At the DFT (PBEsol) level, Rh_{Zn}^{×} in MgRh4ZnGa2 intermetallic (space group P4/mmm) (32-atom supercell) shows an electronic density of states near the Fermi level (within about 0.4 eV) of 0.449 states/eV per atom.
According to vdW-DF-cx, I_{Te} in HfPtSe2Te2 (space group P-3m1) (on 1 of 8 sublattice sites) has an electronic density of states near the Fermi level (within about 0.4 eV) of 0.306 states/eV per atom.
According to r2SCAN meta-GGA, a neutral C interstitial in Ta8Mo (space group I4/mmm) (27-atom cell) (remark: doubtful) has an electronic density of states near the Fermi level (within about 0.4 eV) of 1.013 states/eV per atom.
According to HSE06 hybrid DFT, Ga substituting for In (next to 3 Ag and 9 In) in Ag3In4Sn (space group P3m1) (1 in 16) (remark: doubtful) has an electronic density of states near the Fermi level (within about 0.4 eV) of 0.328 states/eV per atom.
At the HSE06 hybrid DFT level, In_{Si} (site 4 of 7) in MoSi7C8 (space group P3m1) (4.76% In substitution) shows an electronic density of states near the Fermi level (within about 0.4 eV) of 0.096 states/eV per atom.
At the HSE06 hybrid DFT level, Y substituting for Ba in BaFeO3 (space group Pm-3m) (1 in 7) shows an electronic density of states near the Fermi level (within about 0.4 eV) of 0.084 states/eV per atom, a spin polarisation of the electronic states near the Fermi level of 99.95 %, a net μ_spin per cell of 29 μB and a largest local spin magnetic moment μ_spin of 3.719 μB.
At the r²SCAN+SOC level, La_{i}^{×} in La5Zn2Sn intermetallic (space group I4/mcm) (32-atom supercell) shows an electronic density of states near the Fermi level (within about 0.4 eV) of 0.933 states/eV per atom.
At the DFT (PBEsol) level, AlB2-type YB2 shows an electronic density of states near the Fermi level (within about 0.4 eV) of 0.344 states/eV per atom.
According to MS-B86bl, Cd_{In} in Mg2RuIn intermetallic (space group P63/mmc) (on 1 of 8 sublattice sites) has an electronic density of states near the Fermi level (within about 0.4 eV) of 0.526 states/eV per atom.
According to TM, TaNb7P8 (space group Cmm2) has an electronic density of states near the Fermi level (within about 0.4 eV) of 0.233 states/eV per atom.
According to r2SCAN meta-GGA, Zr5Sb4 (space group P63/mcm) has an electronic density of states near the Fermi level (within about 0.4 eV) of 0.563 states/eV per atom.
According to r2SCAN meta-GGA, Na_{Zr} in CrB-type ZrAl (on 1 of 12 sublattice sites) has an electronic density of states near the Fermi level (within about 0.4 eV) of 0.683 states/eV per atom.
At the r2SCAN meta-GGA level, TaMoIr4Co2 intermetallic (space group Pm) shows an electronic density of states near the Fermi level (within about 0.4 eV) of 0.648 states/eV per atom and a ΔE_mix vs. Ama2 TaIr2Co and Ama2 MoIr2Co of -4.419 meV per atom.
At the HISS level, O_{N} (site 1 of 6) in Hf3Zr4CN6 (space group P1) (on 1 of 12 sublattice sites) shows an electronic density of states near the Fermi level (within about 0.4 eV) of 0.234 states/eV per atom.
At the DFT (PBEsol) level, C_{N} (next to 1 Hf and 5 Zr) in ordered Hf0.25Zr0.75N (space group C2/m) (6.25% C substitution) shows an electronic density of states near the Fermi level (within about 0.4 eV) of 0.323 states/eV per atom.
According to vdW-DF-C09, Rh4NiPdZn6 intermetallic (space group I4/mmm) has an electronic density of states near the Fermi level (within about 0.4 eV) of 0.597 states/eV per atom.
At the DFT (PBEsol) level, ordered CuSe0.5Te0.5 (space group I-42d) shows an electronic density of states near the Fermi level (within about 0.4 eV) of 0.689 states/eV per atom.
At the DFT (PBEsol) level, Lu_{Y} in yttrium scandium antimonide (YScSb2) (space group R-3m) (on 1 of 7 sublattice sites) shows an electronic density of states near the Fermi level (within about 0.4 eV) of 0.189 states/eV per atom.
According to DFT (PBEsol), 1T-PtSe2 (space group P-3m1) has an electronic density of states near the Fermi level (within about 0.4 eV) of 0.251 states/eV per atom.
According to HISS, H_{i}^{×} in ruthenium tin sulfide (Ru3Sn2S2) (space group R-3m) (28-atom supercell) has an electronic density of states near the Fermi level (within about 0.4 eV) of 0.473 states/eV per atom.
According to LAK, Cr_{Ru} in CsCl-type RuSi (on 1 of 16 sublattice sites) (remark: doubtful) has an electronic density of states near the Fermi level (within about 0.4 eV) of 0.236 states/eV per atom.
According to DFT (PBEsol), Nb substituting for V in Ti2V2GeSi (space group P4mm) (1 in 8) has an electronic density of states near the Fermi level (within about 0.4 eV) of 0.585 states/eV per atom.
According to HISS, MgCu3Ga2 intermetallic (space group P63/mmc) has an electronic density of states near the Fermi level (within about 0.4 eV) of 0.225 states/eV per atom.
At the r2SCAN meta-GGA level, Yb3Pd4 (space group R-3) (remark: doubtful) shows an electronic density of states near the Fermi level (within about 0.4 eV) of 6.907 states/eV per atom.
According to HSE06 hybrid DFT, Cd_{V} in A15 V3Pd (on 1 of 24 sublattice sites) has an electronic density of states near the Fermi level (within about 0.4 eV) of 0.761 states/eV per atom.
At the DFT (PBEsol) level, a neutral Ca interstitial in Ca2CuN2 (space group I4/mmm) (25-atom cell) (remark: doubtful: the average over energy may be far from the value at the Fermi level itself, and can even change the other way) shows an electronic density of states near the Fermi level (within about 0.4 eV) of 0.549 states/eV per atom.
According to r2SCAN meta-GGA, barium lead niobium oxide (BaPbNb2O6) (space group P4/mmm) has an electronic density of states near the Fermi level (within about 0.4 eV) of 0.294 states/eV per atom.
According to DFT (PBEsol), Eu_{Sr} (next to 4 Rh and 4 Si) in Sr2Rh2GeSi (space group P4mm) (on 1 of 8 sublattice sites) has an electronic density of states near the Fermi level (within about 0.4 eV) of 0.777 states/eV per atom, a spin polarisation of the electronic states near the Fermi level of 32.02 %, a net μ_spin per cell of 7.071 μB and a largest local spin magnetic moment μ_spin of 6.797 μB.
At the HSE06 hybrid DFT level, Ti2PtPdGa2 intermetallic (space group P-6m2) shows an electronic density of states near the Fermi level (within about 0.4 eV) of 0.478 states/eV per atom.
According to BEEF-vdW, H_{i}^{×} in iron nickel arsenide (FeNiAs) (space group P31m) (27-atom supercell) (remark: not the ground state) has an electronic density of states near the Fermi level (within about 0.4 eV) of 0.765 states/eV per atom, a spin polarisation of the electronic states near the Fermi level of -36.10 %, a net μ_spin per cell of 20.72 μB and a largest local spin magnetic moment μ_spin of 2.496 μB.
At the r²SCAN+SOC level, Ru substituting for Al (site 2 of 3) in MoAl5 (space group P6322) (1 in 40) shows an electronic density of states near the Fermi level (within about 0.4 eV) of 0.254 states/eV per atom.
According to rev-vdW-DF2, niobium platinum germanide (NbPtGe) (space group Pnma) has an electronic density of states near the Fermi level (within about 0.4 eV) of 0.608 states/eV per atom.